First-principles data

R-3c Al2O3(01-12) on R3m InGaZnO4(11-20)
functional: r²SCAN+rVV10 with HSE06 band edges
ΔE_v (Al2O3 relative to InGaZnO4): -0.816 eV
ΔE_c (Al2O3 relative to InGaZnO4): 4.39 eV
lab value: the interface of InGaZnO4 with Al2O3: valence band offset 0.95 eV (InGaZnO4's edge is the higher, film), conduction band offset 2.35 eV (Al2O3's edge is the higher, film)